* Cu$_{3}$K$_{2}$Ge$_{5}$O$_{14}$ [P$\bar{1}$, triclinic]: r2SCAN meta-GGA volume per atom 14 A^3/atom